DFT results

crystal; system; method; remark; result
hydrogen-terminated germanium (110) with one Ge-H bond per top-layer atom; etch step (*Ge)(*GeH)2Ge(OCH3) + H2O(g) → (*Ge)(*GeH)Ge(OCH3)(OH) + *GeH2 (H2O breaking the Ge-Ge chain bond), simulation cell of 1.36 nm²; HSE06-D3(BJ)//r2SCAN+rVV10; not checked against measurements; "adsorption energy of the pre-reaction complex (negative if exothermic) -0.25 eV; E(product) − E(separated reactants) 1.06 eV"
α-AlF3(01-12) with one added AlF3 unit; "ligand transfer F* + TiCl4 → Cl* + TiFCl3, which hands Cl to the added Al atom (originally bonded to 5 F; already with 2 Cl in place of as many F), 1.92 nm² cell"; rev-vdW-DF2//r2SCAN+rVV10; not checked against measurements; adsorption energy of the unreacted molecule (negative = exothermic) -1.29 eV
OH-terminated α-cristobalite SiO2(101) with 4.9 OH nm⁻² as single silanols; "reaction Mg-O-H* + InMe3 → Mg-O-InMe2* + CH4 (next cycle's ligand exchange; following O-H* + MgCp2 → O-Mg(C5H5)* + CpH and then O-Mg(C5H5)* + H2O → O-Mg(OH)* + CpH; the grafted Mg is bonded to two O and one OH of the surface), in-plane supercell area of 1.63 nm²"; RPBE//r2SCAN+rVV10; "not checked against measurements; the reference surface relaxed to a lower form; the starting fragment isn't quite the equation's"; "energy of adsorption of the unreacted species (exothermic taken as negative) -0.18 eV; E(separated products) − E(separated reactants) -1.67 eV; reaction energy ΔEr before product desorption, referenced to the separated reactants -1.59 eV; desorption energy E_des of the gaseous product -0.08 eV"
clean AlN(10-10) surface; etch step CF3I(g) → CF2 (on 1 Al) + F (on 1 Al) + I (on 1 Al), where the CF2 is held only through its F, with no bond from its C to the surface (CF3I breaking its C-I bond), simulation cell of 0.93 nm²; HSE06-D3(BJ)//r2SCAN+rVV10; not checked against measurements; adsorption energy of the pre-reaction complex (negative if exothermic) -1.25 eV
hydroxylated rutile SnO2(110), with 4.7 terminal OH and 4.7 bridging OH per nm²; reaction O-H* + SnMe(NMe2)3 → O-SnMe(NMe2)2* + HNMe2 (first ligand exchange), 1.29 nm² cell; RPBE//r2SCAN+rVV10; "not checked against measurements; sensitive to the slab's thickness"; "precursor-state adsorption energy before reaction (negative = bound) 0.32 eV; energy of reaction between isolated reactants and isolated products -0.27 eV; reaction energy for the lowest-energy site found, between separated reactants and separated products 0.03 eV; energy of the adsorbed products relative to the separated reactants, before desorption 0.00 eV; E_des of the gaseous product -0.27 eV"
a-HfO2 at a surface coverage of 6.7 OH/nm²; reaction O-H* + HfCp(NMe2)3 → O-Hf(C5H5)(NMe2)2* + HNMe2 (first ligand exchange), in-plane supercell area of 1.19 nm²; HSE06-D3(BJ)//r2SCAN+rVV10; "not checked against measurements; includes a rearrangement of the surface; one patch of a glass that a learned potential made"; energy of adsorption of the unreacted species (exothermic taken as negative) -1.59 eV
otherwise H-covered diamond(001)-2×1; reaction PH3(g) → PH2* + H* (dissociative adsorption) at the two atoms of one dimer (bare C and bare C), A = 1.01 nm² per surface cell; rev-vdW-DF2//r2SCAN+rVV10; not checked against measurements; "precursor-state adsorption energy before reaction (negative = bound) -0.22 eV; energy of the product relative to the separated reactants -2.99 eV"
H-terminated 4H-SiC(000-1) (one H per surface C atom); "etch step H(g) → H (on the site's own C), with the surface's Si-C (the named bond) parted, which frees CH4 (the first reaction of H• near the C-Si back bond of (*Si)CH3; once the site has reacted with 2 H2), simulation cell of 0.98 nm²"; rev-vdW-DF2//r2SCAN+rVV10; "not checked against measurements; on the hexagonally stacked one of this polytype's two terraces"; "adsorption energy of the pre-reaction complex (negative if exothermic) -0.10 eV; E(product) − E(separated reactants) -2.85 eV"
(0001) surface of β-Si3N4 terminated by OH (6.0 nm⁻²) and NH (6.0 nm⁻²); etch step (*N)2(*NH)SiF + HF(g) → (*N)(*NH)SiF2 + *NH (HF breaking the Si-N back bond (to *N)), simulation cell of 1.50 nm²; HSE06-D3(BJ)//r2SCAN+rVV10; "not checked against measurements; the surface is metastable, as it has a lower form"; adsorption energy of the pre-reaction complex (negative if exothermic) -0.56 eV
H-terminated Si(100)-(2×1) (one H per dimer atom); "etch step (*Si)2(*SiH)SiF + HF(g) → (*Si)(*SiH)SiF2 + *SiH (HF breaking the Si-Si back bond; doped with P; P in place of a subsurface Si, two bonds from the site), simulation cell of 1.18 nm²"; r2SCAN+rVV10; "not checked against measurements; a state is metallic, and so sensitive to the k-mesh"; "adsorption energy of the pre-reaction complex (negative if exothermic) -0.41 eV; E(product) − E(separated reactants) at the best site found -0.88 eV"
In2O3(111) (bixbyite, Ia-3, fluorinated surface, 3.4 F/nm²); ligand transfer F* + HCl → Cl* + HF, which hands Cl to a top In atom (originally bonded to 3 O and 3 F), surface area of 1.78 nm² per cell; r2SCAN+rVV10; "not checked against measurements; the reagent may bind far more strongly at the surface's O"; adsorption energy of the unreacted molecule (negative = exothermic) -0.22 eV
amorphous Al2O3 (7.2 F nm⁻²); ligand transfer F* + Zn(C2H5)2 → C2H5* + ZnF(C2H5), which hands C2H5 to a top Al atom (originally bonded to 2 O and 2 F), surface area of 1.11 nm² per cell; r2SCAN+rVV10; "not checked against measurements; one patch of a glass that a learned potential made; the surface is metastable, as it has a lower form"; "adsorption energy of the unreacted molecule (negative = exothermic) -0.83 eV; E_rxn, isolated reactants to isolated products 0.66 eV; ΔE from separated reactants to adsorbed products, prior to desorption -0.55 eV; desorption energy (E_des) of the gas-phase product 1.21 eV"
bare Ni(111); reaction N2H4 → NHNH2* + H* (dissociative adsorption), 0.83 nm² cell; rev-vdW-DF2//r2SCAN+rVV10; not checked against measurements; "precursor-state adsorption energy before reaction (negative = bound) -1.25 eV; energy of the product relative to the separated reactants -1.67 eV"
fluorinated wurtzite ZnO(10-10), with 11.9 F per nm²; "ligand transfer F* + BCl3 → Cl* + BFCl2, which hands Cl to a top Zn atom (originally bonded to 4 F and 1 O; already with 1 Cl in place of as many F), 1.34 nm² cell"; ωB97M-V//r2SCAN+rVV10; "not checked against measurements; the surface is metastable, as it has a lower form"; "adsorption energy of the unreacted molecule (negative = exothermic) -0.69 eV; E_rxn, isolated reactants to isolated products -1.05 eV; ΔE from separated reactants to adsorbed products, prior to desorption -1.52 eV; desorption energy (E_des) of the gas-phase product 0.46 eV"
Si0.5Ge0.5(100)(2×1) with one F per dimer atom; etch step F2(g) → F (on a further Ge) + F (on its neighbour Si and the site's own Ge), with the surface's Si-Ge (the named bond) parted (the first reaction of F2 near the Ge-Si back bond of (*Si)2(*SiF)GeF), near the site: one Si atom starts bonded to Si at 2.35, Ge at 2.39, Ge at 2.40, Ge at 2.40 Å, 1.22 nm² cell; RPBE//r2SCAN+rVV10; "not checked against measurements; one random arrangement of the alloy"; "adsorption energy of the unreacted molecule (negative = exothermic) 0.18 eV; E(product) − E(separated reactants) -4.16 eV"
clean 2×1 surface of pseudomorphic Ge0.875Sn0.125(001) with the Ge in-plane lattice parameter (in-plane strain −1.9%); reaction SiH3CH3(g) → SiH2CH3* + H* (dissociative adsorption) at the two atoms of one dimer (bare Ge and bare Ge), A = 2.56 nm² per surface cell; r2SCAN+rVV10; "not checked against measurements; one random arrangement of the alloy"; "precursor-state adsorption energy before reaction (negative = bound) -0.51 eV; energy of the product relative to the separated reactants -1.44 eV"
bare AlAs(001)-c(4×4) (β structure); reaction Ga(CH3)3(g) → Ga(CH3)2* + CH3* (dissociative adsorption) at the two atoms of one dimer (bare As and bare As), middle dimer in its block, cell area 1.28 nm²; RPBE//r2SCAN+rVV10; not checked against measurements; "precursor-state adsorption energy before reaction (negative = bound) 0.18 eV; energy of the product relative to the separated reactants 0.06 eV"
clean InN(000-1)-2×2 with In adatoms; "reaction NH3(g) → NH2* + H* (dissociative adsorption; NH2 goes to the In adatom and H to the N rest atom) at an adatom and the nearest rest atom (bare In and bare N), 1.30 nm² cell"; rev-vdW-DF2//r2SCAN+rVV10; not checked against measurements; "precursor-state adsorption energy before reaction (negative = bound) -1.01 eV; energy of the product relative to the separated reactants -2.16 eV"
bare tetragonal SrTiO3(001), SrO-ended; etch step CF4(g) → CF3 (on 1 O and 1 Sr) + F (on 4 Sr and 1 Ti), with the surface's Ti-O, Sr-O and Sr-O parted (CF4 breaking its C-F bond), 1.21 nm² cell; RPBE//r2SCAN+rVV10; not checked against measurements; "adsorption energy of the unreacted molecule (negative = exothermic) 0.09 eV; E(product) − E(separated reactants) -2.93 eV"
H/Ge(001)-(2×1), H-covered everywhere but the reaction site; "reaction SiHCl3(g) → SiHCl2* + Cl* (dissociative adsorption; SiHCl2 goes to the Ge atom and Cl to the Sn atom) at neighbouring atoms of two dimers in one row (bare Ge and bare Sn), A = 2.56 nm² per surface cell"; rev-vdW-DF2//r2SCAN+rVV10; not checked against measurements; "precursor-state adsorption energy before reaction (negative = bound) -0.44 eV; energy of the product relative to the separated reactants -1.27 eV"
SnF4(001); ligand transfer F* + Ga(CH3)3 → CH3* + GaF(CH3)2, which hands CH3 to a top Sn atom (originally bonded to 6 F), 1.65 nm² cell; HSE06-D3(BJ)//r2SCAN+rVV10; "not checked against measurements; its electronic state is in doubt"; adsorption energy of the unreacted molecule (negative = exothermic) -0.37 eV
HfF4(100); ligand transfer F* + CCl4 → Cl* + CFCl3, which hands Cl to a top Hf atom (originally bonded to 6 F), surface area of 1.52 nm² per cell; r2SCAN+rVV10; not checked against measurements; "adsorption energy of the unreacted molecule (negative = exothermic) -0.48 eV; E_rxn, isolated reactants to isolated products -0.02 eV; ΔE from separated reactants to adsorbed products, prior to desorption -0.22 eV; desorption energy (E_des) of the gas-phase product 0.20 eV"
clean GaAs(110) surface; "etch step *GaF2 + HF(g) → *GaF2-F + H (on 1 As), where F is shared with Ga (HF splitting its H-F bond; once the site has reacted with 2 HF), simulation cell of 1.35 nm²"; HSE06-D3(BJ)//r2SCAN+rVV10; not checked against measurements; "adsorption energy of the pre-reaction complex (negative if exothermic) -0.62 eV; E(product) − E(separated reactants) -0.55 eV"
bare InP(111)A-(2×2); "reaction AsH3(g) → AsH2* + H* (dissociative adsorption; AsH2 goes to the In atom and H to the P atom) at two bonded surface atoms (bare In and bare P), A = 1.80 nm² per surface cell"; ωB97M-V//r2SCAN+rVV10; not checked against measurements; "precursor-state adsorption energy before reaction (negative = bound) -0.39 eV; energy of the product relative to the separated reactants -0.86 eV"